DFT results

Within r²SCAN+rVV10, monoclinic CaGe₃Se₄ (space group Pm, No. 6) is found to have a volume of 24 Å³ per atom. orthorhombic CsGdSiS₄ (space group P2₁2₁2₁, No. 19) was studied in r²SCAN (remark: with a line 94% as strong at 542 cm⁻¹), where its strongest infrared line equals 498 cm⁻¹. tetragonal AgZn₂InPo₄ (space group I4̄2m, No. 121) was studied in Boltzmann equation in r²SCAN (remark: without scattering by electrons), where its ratio of the best direction's lattice thermal conductivity to the worst's at 300 K by the Boltzmann equation in r2SCAN equals 1.17, its lattice thermal conductivity in its worst direction at 300 K by the Boltzmann equation in r2SCAN equals 1.76 W/(m K) and its mean lattice thermal conductivity in r2SCAN at 300 K equals 1.96 W/(m K). Within AMSET (on r²SCAN's bands), orthorhombic Th₂O(PO₄)₂ (space group Cmce, No. 64) is found to have a mobility of electrons in the photodiode of 0.8 cm²/(V s) and a mobility of holes in the photodiode of 2.1 cm²/(V s).